Simulation summary

VMg2O3 in #71, neutral magnesium vacancy, 48-atom simulation cell
functional: GGA-PBEsol
remark: doubtful
total magnetic moment per cell: 0.204 Bohr magnetons
highest spin moment of any atom: 2.023 Bohr magnetons

Sn2CdMg3O8 in #12, niobium atom occupying a tin lattice site, 1 out of 4
functional: vdW-DF-cx
total magnetic moment per cell: 0.906 Bohr magnetons

Sr3Gd4O9 in R3, neutral O vacancy (site 1 of 3), 32-atom cell
functional: r²SCAN
total magnetic moment per cell: 56 Bohr magnetons
highest spin moment of any atom: 6.796 Bohr magnetons

AlGaIn6N8 in #6, neutral nitrogen self-interstitial, 32-atom simulation cell
functional: GGA-PBEsol
total magnetic moment per cell: 1.041 Bohr magnetons
highest spin moment of any atom: 0.310 Bohr magnetons

LaIrH6 in R-3m, Hf substituting for La, 1 in 4
functional: HSE
remark: doubtful
total magnetic moment per cell: 0.250 Bohr magnetons
highest spin moment of any atom: 0.124 Bohr magnetons

Na3TeH in Pm-3m, Sb substituting for Te, 1 in 8
functional: HSE
total magnetic moment per cell: 1 Bohr magnetons

VCa3N3 in #63, lead atom occupying a vanadium lattice site, 1 out of 4
functional: GGA-PBEsol
total magnetic moment per cell: 0.993 Bohr magnetons
highest spin moment of any atom: 0.268 Bohr magnetons

Cu2B2S3Se in C2, Pd substituting for Cu, 1 in 8
functional: r²SCAN+D3(BJ)-ATM
total magnetic moment per cell: 1 Bohr magnetons
highest spin moment of any atom: 0.411 Bohr magnetons

Mn3Cr3O8 in #12, tungsten atom occupying a chromium lattice site (site 1 of 2), 1 out of 6
functional: N12
remark: not the ground state; doubtful: the moment doesn't fit the electron count, so bands are partly filled on this k-mesh
total magnetic moment per cell: 40.17 Bohr magnetons
highest spin moment of any atom: 4.251 Bohr magnetons

InScN2 in #15, silicon atom occupying a nitrogen lattice site (next to 3 In and 3 Sc), 1 out of 16
functional: r²SCAN
remark: doubtful
total magnetic moment per cell: 0.311 Bohr magnetons
highest spin moment of any atom: 0.082 Bohr magnetons

ZnCo3Sc4 in #123, silver atom occupying a zinc lattice site, 1 out of 4
functional: r²SCAN
remark: doubtful
total magnetic moment per cell: 3.514 Bohr magnetons

beta-KP2BiSe6, germanium atom occupying a bismuth lattice site, 1 out of 4
functional: GGA-PBEsol
remark: doubtful: it relaxed to a cell whose proportions differ from the given one's by over 8%
total magnetic moment per cell: 0.713 Bohr magnetons
highest spin moment of any atom: 0.056 Bohr magnetons

CsAlCl4 in Pnma, neutral Al vacancy, 24-atom cell
functional: LDA
total magnetic moment per cell: 1.002 Bohr magnetons
highest spin moment of any atom: 0.365 Bohr magnetons

2H-copper aluminum dioxide, platinum atom occupying a copper lattice site, 1 out of 8
functional: r²SCAN+rVV10
total magnetic moment per cell: 0.996 Bohr magnetons
highest spin moment of any atom: 0.219 Bohr magnetons

PdSO4 in C2/c, P substituting for O (site 2 of 2), 1 in 32
functional: WC
total magnetic moment per cell: 1 Bohr magnetons
highest spin moment of any atom: 0.610 Bohr magnetons

Zn2KRb3Ge2 in #6, barium atom occupying a rubidium lattice site (site 3 of 3), 1 out of 12
functional: AM05
remark: doubtful
total magnetic moment per cell: 0.084 Bohr magnetons
highest spin moment of any atom: 0.003 Bohr magnetons